Computed values

Task: estimate the SCAN result for CaPtCN [P4/nmm].
Answer: energy of formation -0.53 eV per atom

Q: What does r²SCAN give for Ca2BN2H [R-3m]?
A: The energy of formation is -1.16 eV per atom.